an O vacancy with added SH near the interface of amorphous Al2O3 on amorphous InGaZnO4 (0.6 Å into the amorphous Al2O3 from interface 1) was studied in r2SCAN meta-GGA (remark: one site in one model; one charge is only metastable; the glass itself may hold the carrier; the passivant doesn't stay bonded at the defect; includes a wider rearrangement of the stack; the same calculation in HSE06 missed its lab check), where its trap energy ET − EV for the +2/+1 transition, with respect to the a-InGaZnO4 valence band equals 0.09 eV.
a Ga vacancy with added 3 H near the interface of amorphous SiO2 on amorphous InGaZnO4 (model 2) (2.4 Å into the amorphous InGaZnO4 from interface 1) was studied in HISS (remark: one site in one model; a metastable level in HSE06; includes a wider rearrangement of the stack; an unsure charge correction; the same calculation in HSE06 missed its lab check), where its trap energy ET − EV for the +4/+3 transition, with respect to the a-InGaZnO4 valence band equals 1.57 eV and its trap energy ET − EV for the +3/+2 transition, with respect to the a-InGaZnO4 valence band equals 1.51 eV.
an O vacancy with added F near the interface of amorphous HfO2 on amorphous InGaZnO4 (1.0 Å into the amorphous InGaZnO4 from interface 1) was studied in HISS (remark: one site in one model; one charge is only metastable; the glass itself may hold the carrier; includes a wider rearrangement of the stack; the same calculation in HSE06 missed its lab check), where its trap energy ET − EV for the +1/-1 transition, with respect to the a-InGaZnO4 valence band equals 4.40 eV.